Crystal & Symmetry & System & Method & Strain-induced change in total energy [meV atom⁻¹] & ⟨σ$_∥$⟩ (tension positive) [GPa] \\
\hline
Li$_2$NbBiO$_6$ & R-3, No. 148 & (0001)-plane biaxial strain: +4.5%, cell clamped out of plane & PBE & 34.31 & 9.717 \\